Simulation summary

V6PdSi in Pm-3; PET-OMAD-S (machine-learned potential); K_0: 196 GPa
magnesium lead tin telluride (MgPb3SnTe5) in R3m, rhombohedral; PET-OMAD-S (machine-learned potential); K_0: 41 GPa
sodium copper selenide (NaCuSe) in P63/mmc, hexagonal; PET-OMat-S (machine-learned potential); K_0: 38 GPa
LiTaOsPb in F-43m; PET-OMat-S+D3(BJ) (machine-learned potential); K_0: 177 GPa
Zr-Pd-Au-Zn compound ZrPdAuZn in F-43m, cubic; PBEsol; K_0: 156 GPa
Au-In compound Au3In4 in R-3m, rhombohedral; MACE-MPA-0 (machine-learned potential); K_0: 43 GPa
CdSe in Cmc21; PBEsol; K_0: 52 GPa [lab value: CdSe (P63mc): bulk modulus = 55 GPa]
K-Au-Bi compound K2AuBi in Cmcm, orthorhombic; PBEsol; K_0: 17 GPa